## orthorhombic NiSi (Pnma), -1.6% equibiaxial strain in (001)
PET-OMat-S (machine-learned potential) results
energy relative to the unstrained cell: 5.290 meV/atom
mean in-plane stress, positive in tension: -4.445 GPa

## trigonal AlGa2P2As (P3m1), -2.4% equibiaxial strain in (0001)
PET-OMAD-S (machine-learned potential) results
energy relative to the unstrained cell: 13.17 meV/atom
mean in-plane stress, positive in tension: -4.314 GPa

## hexagonal CuNa2LiSe2 (P-6m2), +0.5% equibiaxial strain in (0001)
DFT (r2SCAN) results
energy relative to the unstrained cell: 0.380 meV/atom
mean in-plane stress, positive in tension: 0.606 GPa

## trigonal Al2GaYN4 (P3m1), uniaxial [0001] strain of -2%
PET-OMat-S+D3(BJ) (machine-learned potential) results
energy relative to the unstrained cell: 3.764 meV/atom
uniaxial stress, positive in tension: -4.575 GPa

## tetragonal PdK2Cl4 (P4/mmm), +1.5% equibiaxial strain in (001)
DFT (PBEsol) results
energy relative to the unstrained cell: 0.931 meV/atom
mean in-plane stress, positive in tension: 0.428 GPa

## tetragonal ordered Zr0.75Hf0.25O2 (P-4m2), +3% equibiaxial strain in (110)
SevenNet-0 (machine-learned potential) results
energy relative to the unstrained cell: 19.78 meV/atom
mean in-plane stress, positive in tension: 8.532 GPa

## Ru11Pt (Pmm2), -0.75% uniaxial strain along [100]
GFN1-xTB (tight binding) results
energy relative to the unstrained cell: 0.754 meV/atom
uniaxial stress, positive in tension: -2.547 GPa

## trigonal In6As5N (P31m), -1.2% equibiaxial strain in (0001)
DFT (LDA) results
energy relative to the unstrained cell: 3.121 meV/atom
mean in-plane stress, positive in tension: -1.701 GPa

## Ni3S2 (R32), -2.4% uniaxial strain along [11-20], other dimensions held
PET-OMAD-S (machine-learned potential) results
energy relative to the unstrained cell: 5.720 meV/atom
uniaxial stress, positive in tension: -6.176 GPa

## tetragonal Ga2InSb3 (I-4m2), +2.4% equibiaxial strain in (100)
PET-OMAD-S+D3(BJ) (machine-learned potential) results
energy relative to the unstrained cell: 9.867 meV/atom
mean in-plane stress, positive in tension: 2.185 GPa

## Sn3S2Se4, 2D sheet, in-plane εxx = εyy = +1.6%
PET-MAD-S 1.6+D3(BJ) (machine-learned potential) results
energy relative to the unstrained cell: 5.742 meV/atom
mean in-plane stress, positive in tension: 1.356 N/m

## delta′-Ti2N, +1.5% equibiaxial strain in (001)
GFN1-xTB (tight binding) results
energy relative to the unstrained cell: 3.239 meV/atom
mean in-plane stress, positive in tension: 2.744 GPa

## cubic TiSrO3 (Pm-3m), uniaxial [111] strain of +1.2%
SevenNet-0 (machine-learned potential) results
energy relative to the unstrained cell: 1.330 meV/atom
uniaxial stress, positive in tension: 2.894 GPa

## monoclinic GaInO3 (Cm), uniaxial [010] strain of -1.2%
PET-OMat-S (machine-learned potential) results
energy relative to the unstrained cell: 1.068 meV/atom
uniaxial stress, positive in tension: -2.241 GPa

## high quartz (SiO2), uniaxial [1-100] strain of +0.75%
non-SCC DFTB (tight binding) results
energy relative to the unstrained cell: 0.284 meV/atom
uniaxial stress, positive in tension: 0.938 GPa

## brookite TiO2 (Pbca), -1.5% equibiaxial strain in (100)
SevenNet-0 (machine-learned potential) results
energy relative to the unstrained cell: 3.668 meV/atom
mean in-plane stress, positive in tension: -3.592 GPa

## In3GaO6 (R3), -2.4% biaxial strain in the (0001) plane
MACE-MPA-0 (machine-learned potential) results
energy relative to the unstrained cell: 14.47 meV/atom
mean in-plane stress, positive in tension: -7.981 GPa

## monoclinic ordered BaAl2As0.5P1.5 (P21), uniaxial [100] strain of -1.5%
PET-OMat-S (machine-learned potential) results
energy relative to the unstrained cell: 1.129 meV/atom
uniaxial stress, positive in tension: -0.934 GPa

## Ti4Si3Ge (Pmmm), -1% biaxial strain in the (010) plane
PET-OMat-S (machine-learned potential) results
energy relative to the unstrained cell: 2.375 meV/atom
mean in-plane stress, positive in tension: -2.534 GPa

## trigonal HfRbCsF6 (P3m1), uniaxial [11-20] strain of +1%
DFT (PBE) results
energy relative to the unstrained cell: 0.155 meV/atom
uniaxial stress, positive in tension: 0.249 GPa

## monoclinic Ru2WNbO8 (P2/m), -0.8% equibiaxial strain in (100)
PET-OMat-S (machine-learned potential) results
remark: doubtful: it relaxed to a cell whose proportions differ from the given one's by over 8%
energy relative to the unstrained cell: 0.954 meV/atom
mean in-plane stress, positive in tension: -1.736 GPa

## orthorhombic SiSe2 (Ibam), -0.75% equibiaxial strain in (100)
PBE+D3(BJ) results
energy relative to the unstrained cell: 0.636 meV/atom
mean in-plane stress, positive in tension: -0.439 GPa

## h-BN (P63/mmc), +1.2% uniaxial strain along [11-20]
GFN1-xTB (tight binding) results
energy relative to the unstrained cell: 3.127 meV/atom
uniaxial stress, positive in tension: 9.046 GPa

## open-framework Si (Si24), -2.25% biaxial strain parallel to (001), zero out-of-plane strain
DFT (PBE) results
energy relative to the unstrained cell: 15.22 meV/atom
mean in-plane stress, positive in tension: -5.125 GPa